r2SCAN+rVV10 run on amorphous SiO2 with a surface OH concentration of 4.1 × 10¹⁴ cm⁻², etch step (*O)SiF3 + H2O(g) + H2O(g) → *OH + H2O(g) + SiF3(OH)(g) (H2O breaking the last Si-O back bond, with a second H2O as the proton's relay; once the site has reacted with 2 HF), at the silicon atom originally bound to fluorine at 1.56, 1.57 and 1.57 Å and to oxygen at 1.60 Å, with the 1.60 Å bond being cleaved, 1.45 nm² slab model (remark: one patch of a glass that a learned potential made; one site of one small amorphous model; the surface is metastable, as it has a lower form) finished: change in the cell's outward dipole (after the step, with any gaseous product gone, from the surface before the step) = 0.19 e Å
LAK on r2SCAN geometries run on amorphous InGaZnO4 quenched at 270 K/ps, In atom (bonded to 4 O; to 5 O without the defect; 2.54 Å from the defect) at interstitial H (charge -1; as H on metal; nearest metals Ga at 1.6 Å, Ga at 2.3 Å, In at 2.5 Å, Ga at 3.0 Å and Ga at 3.2 Å) (remark: such values missed their lab check, which had only other elements; a learned potential made the glass; usually not the lowest form at this charge) finished: quadrupole coupling C_Q of ¹¹⁵In = 200 MHz
LDA run on Zn+Zr co-substituted AlN in the zinc blende structure (cation site fractions: Zn 4.17%, Zr 4.17%), unstressed, disorder represented by a single Al44Zn2Zr2N48 quasirandom cell (remark: not checked against measurements) finished: lattice constant a = 4.375 Å
transition-state theory on RPBE with r2SCAN+rVV10's prefactor run on isolated Mo adatom on two pseudomorphic Nb layers grown on Mo(110) (remark: not checked against measurements; the added element's arrangement is assumed) finished: rate per path of hopping in the easiest direction (25 °C) = 4.8e+07 s⁻¹, rate per path of hopping in the easiest direction (100 °C) = 4e+08 s⁻¹, rate per path of hopping in the easiest direction (250 °C) = 4.5e+09 s⁻¹, rate per path of hopping in the easiest direction (400 °C) = 1.7e+10 s⁻¹
harmonic transition-state theory on r2SCAN+rVV10//rev-vdW-DF2 run on the reaction CHCCHCCCH* → CHCCCHCC* + H* on Ru(10-11) (remark: the same calculation in rev-vdW-DF2 missed its lab check on barriers) finished: log10 of the forward rate constant in s⁻¹ (200 °C) = 6.6, log10 of the forward rate constant in s⁻¹ (300 °C) = 7.8, log10 of the forward rate constant in s⁻¹ (400 °C) = 8.7, log10 of the backward rate constant in s⁻¹ (300 °C, per site at unit coverages) = 5.2
r2SCAN ΔSCF on HSE06 geometries run on SiO2/Si(001) stack (structure 4), O atom (bonded to 2 Si at 1.57 to 1.81 Å with an angle of 153°; 0.0 Å from the defect's centre; 3.1 Å into the amorphous SiO2 from the interface) at an O dangling bond (backed by one Si) (charge -1; 3.1 Å into the amorphous SiO2 from the interface) in a stack (remark: atoms' shifts narrowly missed their lab check; one small model of the interface) finished: core-level O 1s binding-energy shift (relative to the mean line inside the amorphous SiO2 without the defect) = -2.50 eV
r2SCAN+rVV10 run on initially bare bixbyite In2O3(111), after adsorbing 5.1 HBr per nm², 1.78 nm² cell (remark: a rebuilt layer, which a real surface needn't reach; from a provisional projection) finished: mean ICOHP of the intact back bonds to O before the modification (lifted surface In bonded to 3 Br of the added atoms) = -4.16 eV, mean ICOHP of the intact back bonds to O after the modification (lifted surface In bonded to 3 Br of the added atoms) = -4.06 eV
ωB97X-D3(BJ) run on gaseous FeCpCl(CO)2⁺, doublet, cation of: dicarbonylchloro(cyclopentadienyl)iron finished: zero-point energy = 2.857 eV